At the HSE06 on r2SCAN geometries level, an O atom (bonded to 2 Ga and 1 Zn; to 1 Ga and 2 Zn without the defect; 2.22 Å from the defect) at an O vacancy (charge +2; the missing O was bonded to 2 Ga and 2 Zn; nearest metals Ga at 2.1 Å, Zn at 2.2 Å, Zn at 2.4 Å, Ga at 2.4 Å and Zn at 3.2 Å) in amorphous In-Ga-Zn oxide (In:Ga:Zn = 2:1:3) (remark: such values missed their lab check; a learned potential made the glass) shows a quadrupole coupling C_Q of ¹⁷O of 5.45 MHz. According to LAK on r2SCAN geometries, an O atom (bonded to 1 In and 2 Ga; 3.41 Å from the defect) at interstitial H (charge -1; as a hydroxyl; nearest metals Zn at 2.3 Å, Zn at 2.4 Å, Ga at 2.6 Å, Zn at 2.8 Å and Ga at 3.1 Å) in amorphous In-Ga-Zn-O (In:Ga:Zn = 1:2:1) (remark: such values missed their lab check; a learned potential made the glass; metals trap two of the electrons, and in HSE06 such forms are almost never as stable as charge +1) has a quadrupole coupling C_Q of ¹⁷O of 5.64 MHz. According to DFT-r2SCAN, an O atom (bonded to 3 In and 1 Ga; 3.61 Å from the defect) at interstitial H (charge -1; as H on metal; nearest metals In at 1.7 Å, Ga at 2.6 Å, In at 2.8 Å, In at 3.0 Å and In at 3.4 Å) in amorphous indium-gallium oxide (2:1 In:Ga) (remark: such values missed their lab check; a learned potential made the glass; usually not the lowest form at this charge; includes a lasting rearrangement of the glass) has a quadrupole coupling C_Q of ¹⁷O of 3.85 MHz and a field-gradient asymmetry η of 0.24. At the HSE06 on r2SCAN geometries level, an O atom (bonded to 2 In and 2 Ga; 2.57 Å from the defect) at an O vacancy holding one H (charge +1; as H on metal; the missing O was bonded to 2 In and 1 Ga; nearest metals Ga at 1.8 Å, In at 2.2 Å, In at 2.3 Å, In at 3.6 Å and Ga at 3.7 Å) in amorphous In-Ga-Zn oxide (In:Ga:Zn = 3:2:1) (remark: such values missed their lab check; a learned potential made the glass) shows a quadrupole coupling C_Q of ¹⁷O of 1.08 MHz. At the HSE06 on r2SCAN geometries level, an O atom (bonded to 2 In and 1 Zn; 3.65 Å from the defect) at an O vacancy holding one H (charge -1; as H on metal; the missing O was bonded to 3 In and 1 Zn; nearest metals Zn at 1.7 Å, In at 1.9 Å, In at 2.0 Å, In at 2.4 Å and Ga at 3.7 Å) in amorphous In-Ga-Zn-O (In:Ga:Zn = 2:1:1) (remark: such values missed their lab check; a learned potential made the glass; it may ionize in a larger cell; metals trap two of the electrons, and in HSE06 such forms are almost never as stable as charge +1) shows a quadrupole coupling C_Q of ¹⁷O of 4.95 MHz. According to r2SCAN with semicore states, an O atom (bonded to 1 In and 2 Ga at 1.86 to 2.32 Å) in amorphous In-Ga oxide (In:Ga = 1:2) (defect-free, quenched sample 6) (remark: such values missed their lab check; a learned potential made the glass) has a quadrupole coupling C_Q of ¹⁷O of -4.67 MHz. According to DFT-r2SCAN, an O atom (bonded to 2 In and 2 Zn; 3.40 Å from the defect) at an O vacancy (charge +2; the missing O was bonded to 1 In and 3 Zn; nearest metals Zn at 2.2 Å, In at 2.3 Å, Zn at 2.3 Å, Zn at 2.9 Å and Zn at 3.7 Å) in amorphous In-Ga-Zn oxide (In:Ga:Zn = 5:1:6) (remark: such values missed their lab check; a learned potential made the glass; includes a lasting rearrangement of the glass) has a quadrupole coupling C_Q of ¹⁷O of 2.38 MHz and a field-gradient asymmetry η of 0.41. At the HSE06 on r2SCAN geometries level, an O atom (bonded to 1 In, 1 Ga and 1 Zn; 2.72 Å from the defect) at an O vacancy with one H 2.2 Å away (charge -1; as H on metal; the missing O was bonded to 1 Ga and 2 Zn; the metals nearest to the vacant site are Zn at 1.6 Å, Ga at 1.7 Å, Zn at 1.7 Å, Zn at 2.7 Å and Zn at 3.3 Å) in amorphous InGaZnO4 (remark: such values missed their lab check; a learned potential made the glass; it may ionize in a larger cell; metals trap two of the electrons, and in HSE06 such forms are almost never as stable as charge +1) shows a quadrupole coupling C_Q of ¹⁷O of 4.52 MHz. According to HSE06 on r2SCAN geometries, an O atom (bonded to 1 In and 3 Zn; 2.67 Å from the defect) at an O vacancy holding two H (charge 0; as two H on metals; the missing O was bonded to 1 In and 3 Zn; nearest metals Zn at 1.9 Å, Zn at 2.0 Å, In at 2.1 Å, Zn at 2.7 Å and Zn at 2.9 Å) in amorphous indium-zinc oxide (1:2 In:Zn) (remark: such values missed their lab check; a learned potential made the glass) has a quadrupole coupling C_Q of ¹⁷O of -2.46 MHz. According to HSE06 on r2SCAN geometries, an O atom (bonded to 2 In and 2 Zn; 3.28 Å from the defect) at an O vacancy holding one H (charge +1; as H on metal; the missing O was bonded to 4 In; nearest metals In at 1.9 Å, In at 2.4 Å, In at 2.4 Å, In at 2.8 Å and Zn at 3.5 Å) in amorphous In-Zn oxide (In:Zn = 2:1) (remark: such values missed their lab check; a learned potential made the glass) has a quadrupole coupling C_Q of ¹⁷O of 1.55 MHz. At the HSE06 on r2SCAN geometries level, an O atom (bonded to 1 In and 2 Ga; 3.65 Å from the defect) at interstitial H (charge -1; as H on metal; nearest metals Ga at 1.5 Å, In at 2.2 Å, Ga at 2.7 Å, Ga at 3.1 Å and Ga at 3.2 Å) in amorphous indium-gallium oxide (1:5 In:Ga) (remark: such values missed their lab check; a learned potential made the glass; usually not the lowest form at this charge) shows a quadrupole coupling C_Q of ¹⁷O of 5.33 MHz. At the LAK on r2SCAN geometries level, an O atom (bonded to 2 In and 1 Zn; 3.21 Å from the defect) at interstitial H (charge -1; as H on metal; nearest metals Zn at 1.7 Å, Ga at 2.0 Å, Zn at 2.0 Å, Ga at 3.1 Å and Zn at 3.2 Å) in amorphous In-Ga-Zn oxide (In:Ga:Zn = 2:1:2) (remark: such values missed their lab check; a learned potential made the glass; usually not the lowest form at this charge) shows a quadrupole coupling C_Q of ¹⁷O of 3.95 MHz. At the LAK on r2SCAN geometries level, an O atom (bonded to 1 In and 3 Zn at 1.90 to 2.13 Å) in amorphous indium-zinc oxide (1:1 In:Zn) (defect-free, melt-quenched sample 7) (remark: such values missed their lab check; a learned potential made the glass; the sign means little, as η is near 1) shows a quadrupole coupling C_Q of ¹⁷O of 0.97 MHz. At the HSE06 on r2SCAN geometries level, an O atom (bonded to 1 Ga and 3 Zn; 3.01 Å from the defect) at an O vacancy with one H 2.4 Å away (charge -1; as H on metal; the missing O was bonded to 1 Ga and 3 Zn; the metals nearest to the vacant site are Zn at 1.6 Å, Ga at 1.8 Å, Zn at 2.0 Å, Zn at 2.5 Å and Zn at 3.5 Å) in amorphous gallium-zinc oxide (1:2 Ga:Zn) (remark: such values missed their lab check; a learned potential made the glass; metals trap two of the electrons, and in HSE06 such forms are almost never as stable as charge +1) shows a quadrupole coupling C_Q of ¹⁷O of 1.15 MHz. At the HSE06 on r2SCAN geometries level, an O atom (bonded to 4 Zn; 3.99 Å from the defect) at an O vacancy holding one H (charge -1; as H on metal; the missing O was bonded to 5 Zn; nearest metals Zn at 2.0 Å, Zn at 2.0 Å, Zn at 2.2 Å, Zn at 2.4 Å and Zn at 2.5 Å) in amorphous gallium-zinc oxide (1:5 Ga:Zn) (remark: such values missed their lab check; a learned potential made the glass; it may ionize in a larger cell; metals trap two of the electrons, and in HSE06 such forms are almost never as stable as charge +1) shows a quadrupole coupling C_Q of ¹⁷O of 2.32 MHz. At the LAK on r2SCAN geometries level, an O atom (bonded to 2 Ga and 2 Zn at 1.90 to 2.11 Å) in amorphous gallium-zinc oxide (5:1 Ga:Zn) (defect-free, melt-quenched sample 8) (remark: such values missed their lab check; a learned potential made the glass) shows a quadrupole coupling C_Q of ¹⁷O of 2.44 MHz. At the HSE06 on r2SCAN geometries level, an O atom (bonded to 1 In, 1 Ga and 2 Zn; to 1 Ga and 2 Zn without the defect; 3.84 Å from the defect) at an O vacancy (charge +2; the missing O was bonded to 1 Ga and 3 Zn; nearest metals Zn at 1.7 Å, Ga at 2.3 Å, Ga at 2.6 Å, Zn at 2.8 Å and Zn at 2.8 Å) in amorphous In-Ga-Zn-O (In:Ga:Zn = 1:3:6) (remark: such values missed their lab check; a learned potential made the glass; includes a lasting rearrangement of the glass) shows a quadrupole coupling C_Q of ¹⁷O of 2.11 MHz. At the DFT-r2SCAN level, an O atom (bonded to 3 In and 1 Zn; 3.69 Å from the defect) at interstitial H (charge -1; as H on metal; nearest metals In at 1.8 Å, In at 1.9 Å, In at 3.0 Å, In at 3.5 Å and Zn at 3.6 Å) in amorphous indium-zinc oxide (5:1 In:Zn) (remark: such values missed their lab check; a learned potential made the glass; usually not the lowest form at this charge) shows a quadrupole coupling C_Q of ¹⁷O of -1.97 MHz and a field-gradient asymmetry η of 0.37. According to DFT-r2SCAN, an O atom (bonded to 1 Ga and 2 Zn; 3.18 Å from the defect) at an O vacancy with one H 2.2 Å away (charge -1; as H on metal; the missing O was bonded to 2 In and 1 Zn; the metals nearest to the vacant site are In at 1.6 Å, Zn at 1.7 Å, In at 2.4 Å, Ga at 3.3 Å and In at 3.5 Å) in amorphous In-Ga-Zn-O (In:Ga:Zn = 3:1:1) (remark: such values missed their lab check; a learned potential made the glass; it may ionize in a larger cell; metals trap two of the electrons, and in HSE06 such forms are almost never as stable as charge +1) has a quadrupole coupling C_Q of ¹⁷O of 4.21 MHz and a field-gradient asymmetry η of 0.82. According to HSE06 on r2SCAN geometries, an O atom (bonded to 2 In and 1 Zn; to 2 In and 2 Zn without the defect; 2.66 Å from the defect) at an O vacancy (charge +2; the missing O was bonded to 1 In and 4 Zn; nearest metals Zn at 2.0 Å, Zn at 2.1 Å, Zn at 2.3 Å, In at 2.4 Å and Zn at 3.0 Å) in amorphous indium-zinc oxide (1:3 In:Zn) (remark: such values missed their lab check; a learned potential made the glass; includes a lasting rearrangement of the glass) has a quadrupole coupling C_Q of ¹⁷O of -3.93 MHz. At the HSE06 on r2SCAN geometries level, an O atom (bonded to 1 In and 3 Ga; to 1 In and 2 Ga without the defect; 3.08 Å from the defect) at interstitial H (charge -1; as a hydroxyl; nearest metals Ga at 2.4 Å, In at 2.5 Å, In at 2.6 Å, Ga at 3.1 Å and In at 3.2 Å) in amorphous indium-gallium oxide (1:1 In:Ga) (remark: such values missed their lab check; a learned potential made the glass; metals trap two of the electrons, and in HSE06 such forms are almost never as stable as charge +1; includes a lasting rearrangement of the glass) shows a quadrupole coupling C_Q of ¹⁷O of 1.68 MHz. According to LAK on r2SCAN geometries, an O atom (bonded to 3 Ga; 3.33 Å from the defect) at an O vacancy (charge 0; the missing O was bonded to 4 Ga; nearest metals Ga at 2.0 Å, Ga at 2.1 Å, Ga at 2.3 Å, Ga at 2.3 Å and Ga at 3.1 Å) in Ga₂O₃ with an amorphous structure (remark: such values missed their lab check; a learned potential made the glass) has a quadrupole coupling C_Q of ¹⁷O of 5.75 MHz. According to LAK on r2SCAN geometries, an O atom (bonded to 3 In and 1 Zn at 2.11 to 2.18 Å) in amorphous In-Ga-Zn oxide (In:Ga:Zn = 4:1:1) (defect-free, quenched sample 7) (remark: such values missed their lab check; a learned potential made the glass) has a quadrupole coupling C_Q of ¹⁷O of -1.45 MHz. According to HSE06 on r2SCAN geometries, an O atom (bonded to 1 Ga and 2 Zn; 3.18 Å from the defect) at an O vacancy holding one H (charge +1; as H on metal; the missing O was bonded to 2 Ga and 1 Zn; nearest metals Ga at 1.6 Å, Zn at 1.9 Å, Ga at 2.1 Å, Zn at 3.4 Å and Zn at 3.7 Å) in amorphous gallium-zinc oxide (2:1 Ga:Zn) (remark: such values missed their lab check; a learned potential made the glass) has a quadrupole coupling C_Q of ¹⁷O of 3.50 MHz.